r²SCAN+rVV10 gives In<sub>2</sub>TeS<sub>5</sub> (space group No. 1) a crystal density of 3.89 g cm⁻³, an energy relative to competing phases of 114 meV per atom and an E<sub>coh</sub> per atom of 3.27 eV atom⁻¹.
r2SCAN meta-GGA gives VWNi<sub>2</sub> (space group No. 166) (remark: the magnetic order is undecided) a highest magnetic moment on any atom of 0.57 μB, a J<sub>s</sub> of 0.00 T, a magnitude of the spin polarization at the Fermi level of 0.00 % and an energy of the lowest non-ferromagnetic order relative to the ferromagnetic state of -1 meV per magnetic atom.
r²SCAN+rVV10 predicts that LaCuSiTe<sub>4</sub> (space group No. 13) has a cell volume per atom of 31.2 Å³ per atom.
r2SCAN meta-GGA gives BaSnRuO<sub>5</sub> (space group No. 160) a ΔH<sub>f</sub> of -1.92 eV atom⁻¹.
r²SCAN+rVV10 gives KScTe<sub>2</sub> (space group No. 166) a ΔH<sub>f</sub> of -1.49 eV atom⁻¹.
spin-polarised G₀W₀@r²SCAN predicts that V2SiO4 (space group Fd-3m) (start: r²SCAN) has an energy separation from the CBM up to the lowest empty d state in one-shot GW on r2SCAN of 0.00 eV.
r2SCAN meta-GGA gives SiP<sub>2</sub>O<sub>7</sub> (space group No. 148) an elastic shear modulus of 75 GPa and a modulus of elasticity of 178 GPa.
r2SCAN meta-GGA predicts that Cd<sub>8</sub>O<sub>7</sub>Te (space group No. 225) has a ΔH<sub>f</sub> of -0.93 eV atom⁻¹.
r2SCAN meta-GGA predicts that Ca<sub>2</sub>Pd<sub>5</sub>Au<sub>2</sub>Bi (space group No. 127) has a magnetic moment of 0.00 Bohr magnetons per atom.
r²SCAN+rVV10 predicts that CuIn<sub>3</sub>Te<sub>5</sub> (space group No. 5) has a cell volume per atom of 33.0 Å³ per atom.
r²SCAN+rVV10 predicts that TaC2O6 (space group P-3) has a cell volume per atom of 17.6 Å³ per atom.
r²SCAN+U gives BaFe<sub>2</sub>TiO<sub>6</sub> (space group No. 12) a cell volume per atom of 12.9 Å³ per atom.